Computed values

* Y_Zn substitutional defect at the 180° DW on (21-30) in wz-ZnO, an IDB* with a kink every 2½ cells, whose step moves those kinks, charge +1, one defect per 89 Å² of wall: r²SCAN+rVV10 (remark: not checked against measurements; uncorrected for its images' field, which can attract the wall) defect–domain-wall binding energy (positive = attractive) 0.152 eV, absolute domain-to-domain energy difference of the defect 0.000 eV
* N_O substitutional defect at the 180° DW on (21-30) in wz-ZnO, an IDB* with a kink every 2½ cells, whose step moves those kinks, charge -1, one defect per 89 Å² of wall: HSE06 on r²SCAN+rVV10 geometries (remark: not checked against measurements; uncorrected for its images' field, which can attract the wall) defect–domain-wall binding energy (positive = attractive) 0.030 eV, absolute domain-to-domain energy difference of the defect 0.001 eV
* nitrogen impurity occupying the oxygen site at a head-to-tail 90° domain wall parallel to (101) in the tetragonal phase of PbTiO<sub>3</sub>, charge -1, defect at (0.5, 0, 0.5) of the non-polar parent's cell, one defect per 89 Å² of wall: r²SCAN on r²SCAN+rVV10 geometries (remark: not checked against measurements; the periodic cell distorts the wall's potential step; uncorrected for its images' field, which can attract the wall) defect–domain-wall binding energy (positive = attractive) 0.056 eV, absolute domain-to-domain energy difference of the defect 0.000 eV